First-principles data

crystal; system; method; remark; result
amorphous WO3 with 4.1 OH per nm² (a model of tungsten's native oxide), carrying the product of Mo(PhEt)2 → Mo(PhEt)* + PhEt; reaction Mo(PhEt)* + H2 → MoH(PhEt)* + H* (with that H on an atom that held the fragment), 1.46 nm² supercell, gas pressure 10 Pa; transition-state theory on optB88-vdW//r2SCAN+rVV10; "not checked against measurements; a higher saddle may lie on the way; a lower path may exist; a spin crossing wasn't calculated; one patch of a glass that a learned potential made; the path runs on past a lower product; the precursor's own reaction is doubtful; the product can fall back, so it assumes a further step that takes 1 s; with estimated vibrations"; "base-10 logarithm of the per-site net rate in s⁻¹ at 150 °C, assuming no competing reactions -12.0; base-10 logarithm of the per-site net rate in s⁻¹ at 250 °C, assuming no competing reactions -11.6; base-10 logarithm of the per-site net rate in s⁻¹ at 350 °C, assuming no competing reactions -11.3; base-10 logarithm of the per-site net rate in s⁻¹ at 450 °C, assuming no competing reactions -11.1"
W(110) + (2×1)-O(3-fold hollow) at θ = 1/2; "reaction HfCp(NMe2)3 → C11H22HfN3* + H* (by C-H scission, on the surface's metal atoms; HfCp(NMe2)3 = (cyclopentadienyl)tris(dimethylamido)hafnium), 1.13 nm² supercell, gas pressure 10 Pa"; transition-state theory on r2SCAN+rVV10; "this method missed its lab check on sticking probabilities; assumes that the H is carried off; crowded by its periodic images"; "base-10 logarithm of the per-site net rate in s⁻¹ at 150 °C, assuming no competing reactions 2.8; base-10 logarithm of the per-site net rate in s⁻¹ at 250 °C, assuming no competing reactions 2.4; base-10 logarithm of the per-site net rate in s⁻¹ at 350 °C, assuming no competing reactions 0.8"
pristine TiN(100); "reaction [C8H17S]* + Ru(tmm)(CO)3 → [C8H17S]Ru(tmm)(CO)2* + CO (Ru(tmm)(CO)3 = tricarbonyl(trimethylenemethane)ruthenium) at a full inhibitor layer of 1-octanethiol (bound by OctSH → C8H17S* + ½ H2; 5.6 per nm²), less one molecule per cell,, 1.78 nm² supercell, gas pressure 10 Pa"; transition-state theory on optB88-vdW//r2SCAN+rVV10; "not checked against measurements; from a constrained structure, not a true saddle; its electronic state is in doubt; the final products' energy is unknown; the reference layer relaxed to a lower form; with estimated vibrations"; "base-10 logarithm of the per-site net rate in s⁻¹ at 150 °C, assuming no competing reactions -35.7; base-10 logarithm of the per-site net rate in s⁻¹ at 250 °C, assuming no competing reactions -29.4; base-10 logarithm of the per-site net rate in s⁻¹ at 350 °C, assuming no competing reactions -25.0"
amorphous HfO2 with 6.7 OH/nm²; "reaction HfCl4 → HfCl3* + Cl* at a full inhibitor layer of butyltrihydroxysilane (bound by Si(nBu)(OH)3 + OH* → SiC4H11O3* + H2O; 4.2 per nm²), 1.19 nm² supercell, gas pressure 10 Pa"; transition-state theory on ωB97M-V//r2SCAN+rVV10; "not checked against measurements; a lower path may exist; from a constrained structure, not a true saddle; one patch of a glass that a learned potential made; the reference layer relaxed to a lower form; the top is only an upper limit; the top may be a constrained point on the way into the layer; with estimated vibrations"; log10 k_fwd (k_fwd in s⁻¹, adsorbed reactant) at 250 °C 4.3
amorphous SiO2 with 4.1 OH/nm²; "reaction O-H* + HfCp(NMe2)3 → O-Hf(C5H5)(NMe2)2* + HNMe2 (HfCp(NMe2)3 = (cyclopentadienyl)tris(dimethylamido)hafnium) at a full inhibitor layer of (dimethylamino)dimethyl(octyl)silane (bound by SiMe2(nOct)(NMe2) + H* → SiC10H23* + C2H7N; 2.8 per nm²), cell footprint 1.45 nm²"; optB88-vdW//r2SCAN+rVV10; "not checked against measurements; from a constrained structure, not a true saddle; one patch of a glass that a learned potential made; the slab has a lower form"; "E_TS relative to the separated reactants 3.50 eV; activation energy from the adsorbed state 4.94 eV; E_TS(inhibited) − E_TS(uninhibited), each at its best site 5.40 eV"
bare NiSi(010), in the setting Pnma, whose b is the shortest axis; "reaction Hf(NMe2)4 → C8H23HfN4* + H* (by C-H scission; Hf(NMe2)4 = tetrakis(dimethylamido)hafnium) at a full inhibitor layer of butanethiol (bound by BuSH → C4H9S* + H*; 4.4 per nm²), 1.13 nm² cell"; optB88-vdW//r2SCAN+rVV10; "not checked against measurements; a product has no bond to the surface, and might desorb; the slab has a lower form"; energy of the adsorbed products relative to the separated reactants 0.72 eV
hydroxylated monoclinic ZrO2(-111), with 4.5 bridging OH per nm²; "reaction C2H5O* + H2 → EtOH + H* at a full inhibitor layer of ethanol (bound by EtOH + OH* → C2H5O* + H2O; 4.5 per nm²), 1.33 nm² cell, gas at 10 Pa"; transition-state theory on HSE06-D3(BJ)//r2SCAN+rVV10; r2SCAN+rVV10 missed its lab check on layers' densities and losses; "Arrhenius parameter E_a for the rate constant from the adsorbed state at 250 °C 1.29 eV; log10 k_fwd (k_fwd in s⁻¹, adsorbed reactant) at 250 °C -1.4; log10 of the reverse rate constant in s⁻¹ at 250 °C 9.6; Arrhenius desorption energy E_des of the gaseous product, T = 250 °C 0.99 eV; log10 k_des (k_des in s⁻¹) for the gaseous product at 250 °C 7.3; log10 of the reaction probability at 250 °C -16.7"
clean (001) surface of C54-TiSi2; "reaction C4H9S* + H2O → BuSH + OH* at a full inhibitor layer of butanethiol (bound by BuSH → C4H9S* + H*; 5.1 per nm²), 1.57 nm² supercell, gas pressure 10 Pa"; transition-state theory on rev-vdW-DF2//r2SCAN+rVV10; "r2SCAN+rVV10 missed its lab check on layers' densities and losses; a higher saddle may lie on the way; the slab has a lower form"; "Arrhenius parameter E_a for the rate constant from the adsorbed state at 250 °C 0.26 eV; log10 k_fwd (k_fwd in s⁻¹, adsorbed reactant) at 250 °C 8.7; log10 of the reverse rate constant in s⁻¹ at 250 °C 10.5; log10 of the reaction probability at 250 °C -5.8"
amorphous MoO3 with 4.1 OH per nm² (a model of molybdenum's native oxide); "reaction O-H* + MoCl5 → O-MoCl4* + HCl at a full inhibitor layer of pyridine (bound by pyridine → C5H4N* + H*; 2.0 per nm²), less one molecule per cell,, 1.46 nm² cell"; optB88-vdW//r2SCAN+rVV10; "not checked against measurements; a structure isn't fully relaxed; its electronic state is in doubt; one patch of a glass that a learned potential made"; energy of the adsorbed products relative to the separated reactants -1.51 eV
(0001) facet of hexagonal La2O3 bearing 10.0 hydroxyl (OH) groups per square nanometer; "reaction O-H* + Ru(EtCp)2 → O-Ru(EtCp)* + EtCpH (Ru(EtCp)2 = bis(ethylcyclopentadienyl)ruthenium) at a full inhibitor layer of butanethiol (bound by BuSH + OH* → C4H9S* + H2O; 5.8 per nm²), less one molecule per cell,, 1.20 nm² supercell, gas pressure 10 Pa"; transition-state theory on HSE06-D3(BJ)//r2SCAN+rVV10; "not checked against measurements; from a constrained structure, not a true saddle; the final products' energy is unknown; the slab has a lower form; the surface has many forms, and lower ones may exist; with estimated vibrations"; "base-10 logarithm of the per-site net rate in s⁻¹ at 150 °C, assuming no competing reactions -77.3; base-10 logarithm of the per-site net rate in s⁻¹ at 250 °C, assuming no competing reactions -62.9; base-10 logarithm of the per-site net rate in s⁻¹ at 350 °C, assuming no competing reactions -53.0"
H-terminated Si(110) (one H per top-layer Si atom); reaction Si-H* + RuO4 → Si-(RuO4·H)*, 1.25 nm² supercell, gas pressure 10 Pa; transition-state theory on r2SCAN+rVV10; "this method missed its lab check on sticking probabilities; a lower path may exist; a lower, reacted state exists"; "log10 of the reverse rate constant in s⁻¹ at 250 °C -12.3; log10 of the reaction probability at 250 °C -2.0"
bare Cu(111); "reaction [C4H9S]* + Hf(MeCp)2Me2 → Me* + [C4H9S]Hf(MeCp)2Me (Hf(MeCp)2Me2 = dimethylbis(methylcyclopentadienyl)hafnium) at a full inhibitor layer of butanethiol (bound by BuSH → C4H9S* + ½ H2; 6.1 per nm²), less one molecule per cell,, 1.48 nm² cell"; optB88-vdW//r2SCAN+rVV10; "not checked against measurements; an inhibitor lifts off the surface, over an unknown barrier; from a constrained structure, not a true saddle"; "E_TS relative to the separated reactants 3.02 eV; activation energy from the adsorbed state 3.93 eV"